{"compound": "MgGeSe3", "space_group": "P21/m", "method": "DFT-r2SCAN", "r2SCAN E_g w/o SOC [eV]": 0.90}
{"compound": "Bi2Rb2S3F2", "space_group": "C2/m, No. 12", "method": "DFT-r2SCAN", "r2SCAN E_g w/o SOC [eV]": 1.83}
{"compound": "AlGaHgTe2Se2", "space_group": "C2, No. 5", "method": "DFT-r2SCAN", "r2SCAN E_g w/o SOC [eV]": 1.09}
{"compound": "C17H14ClFN2O", "space_group": "P-1", "method": "DFT-r2SCAN", "r2SCAN E_g w/o SOC [eV]": 2.91}
{"compound": "InCs3I4", "space_group": "Cmmm, No. 65", "method": "DFT-r2SCAN", "r2SCAN E_g w/o SOC [eV]": 3.28}
{"compound": "C10H10OS", "space_group": "P-1, No. 2", "method": "DFT-r2SCAN", "r2SCAN E_g w/o SOC [eV]": 3.90}
{"compound": "C14H12Cl4Sn", "space_group": "C2/c, No. 15", "method": "DFT-r2SCAN", "r2SCAN E_g w/o SOC [eV]": 3.07}
{"compound": "Ta3Br7", "space_group": "Cmce, No. 64", "method": "DFT-r2SCAN", "r2SCAN E_g w/o SOC [eV]": 1.33}
{"compound": "Ga2GeO5", "space_group": "Cmcm, No. 63", "method": "DFT-r2SCAN", "r2SCAN E_g w/o SOC [eV]": 3.45}
{"compound": "SnSr2BaO5", "space_group": "Immm, No. 71", "method": "DFT-r2SCAN", "r2SCAN E_g w/o SOC [eV]": 3.40}
{"compound": "ZnRb2GeS4", "space_group": "Fddd, No. 70", "method": "DFT-r2SCAN", "r2SCAN E_g w/o SOC [eV]": 3.30}
{"compound": "Y2PbI2", "space_group": "R-3m, No. 166", "method": "DFT-r2SCAN", "r2SCAN E_g w/o SOC [eV]": 0.27}
{"compound": "C30H18N4", "space_group": "P-1, No. 2", "method": "DFT-r2SCAN", "r2SCAN E_g w/o SOC [eV]": 0.72}
{"compound": "C28H20Cl6N4", "space_group": "P-1, No. 2", "method": "DFT-r2SCAN", "r2SCAN E_g w/o SOC [eV]": 1.74}
{"compound": "PbHSe", "space_group": "P21/c, No. 14", "method": "DFT-r2SCAN", "r2SCAN E_g w/o SOC [eV]": 1.62}
{"compound": "LiTeF5", "space_group": "Cc, No. 9", "method": "DFT-r2SCAN", "r2SCAN E_g w/o SOC [eV]": 6.11}